DFT results

Calculations on atomic H adsorbed on Ir(111), with a quarter layer of O in fcc hollows (2×2) (0.98 adsorbates per nm²) with rev-vdW-DF2 yield a shortest bond from adsorbate H to surface Ir of 1.60 Å.